crystal  symmetry  case  functional  mean screening shift of Pd 3d5/2 [eV]
tetragonal Al3LaPd  I4mm  element: Pd  r²SCAN  0.79
rhombohedral Pd5Se6Tl2  R-3m  element: Pd  r²SCAN  0.50